Simulation summary

Calculations on an isolated sheet of Pt1 S1 Se1 with BLYP yield a calculated smallest direct gap of 1.688 eV.
With PET-OMat-S (machine-learned potential), we obtain for Al1 P1 Pt2 Ti2 (space group R3m) a bulk modulus of 138 GPa.
Calculations on Hf3 S8 Sn1 (space group P-3m1) with r²SCAN+rVV10 yield a hole mass (harmonic mean over directions) of 0.886 m_e.
With GGA-PBE, we obtain for Al1 As1 In1 P1 (space group Pmm2) (at p = 1.5 GPa) a calculated band gap of 1.02 eV.
With GGA-PBEsol, we obtain for Co1 Fe9 Pt2 (space group P2/m) (+3.6% [001]/[010] shear strain) a mean distance to the nearest neighbour of 2.443 Å, a shortest distance from Fe to its first shell of neighbours of 2.382 Å and a longest distance from Fe to its first shell of neighbours of 3.179 Å.
With r²SCAN, we obtain for α-tantalum hemicarbide (biaxially strained by +1.2% in the (0001) plane) (remark: doubtful: it includes the strain energy of another functional's geometry) an energy relative to the unstrained cell of 1.092 meV/atom.
Calculations on ordered Al0.5Ga0.5As (space group Pm) with GGA-PBEsol yield a formation energy of -0.36 eV/atom.
With GGA-PBEsol, we obtain for α-rhombohedral boron (uniaxially strained by +3% along [1-100], zero transverse strain) (remark: without LO-TO splitting) a highest zone-center phonon of 1160 cm-1.
With GGA-PBEsol, we obtain for zinc telluride (ZnTe) (space group P63mc) (initially P63mc, polymorph 2) an energy relative to the P63mc (form 1) structure of 1.26 meV/atom.
With LAK, we obtain for S2 Sn1 Te2 W1 (space group Imm2) a density of states within about 0.4 eV of the Fermi level of 0.321 states/eV per atom.
Calculations on As2 Ga1 In2 P1 (space group P3m1) with GGA-PBEsol (remark: without LO-TO splitting) yield a highest zone-center phonon of 339 cm-1.
Calculations on rutile MnF2 (space group P42/mnm) (+2.4% biaxial strain in the (001) plane) with MACE-MPA-0 (machine-learned potential) (remark: not the ground state) yield a lowest optical phonon at the zone centre (negative if imaginary) of 79.49 cm⁻¹.
With GGA-PBE, we obtain for lanthanum fluoride (LaF3) (space group Pnma) a lattice constant a of 6.998 Å, a lattice constant b of 7.371 Å, a lattice constant c of 4.562 Å, a density of 5.529 g/cm³, a mean distance to the nearest neighbour of 2.465 Å and a shortest distance from La to its first shell of neighbours of 2.462 Å. Experimentally, LaF3 (P-3c1) has a density of 5.9 g/cm³ (293 K).
Calculations on an isolated sheet of Bi2 Mn1 Se4 with PET-OMat-S (machine-learned potential) yield a lowest optical phonon at the zone centre (negative if imaginary) of 25.54 cm⁻¹.
Calculations on ordered ZnS0.75Se0.25 (space group P3m1) with GW (G0W0 from PBE) yield a calculated band gap of 2.75 eV.
Calculations on Cd3 Hg1 Se2 Te2 (space group Pm) with PET-OMAD-S (machine-learned potential) yield a lowest optical phonon at the zone centre (negative if imaginary) of 13.76 cm⁻¹.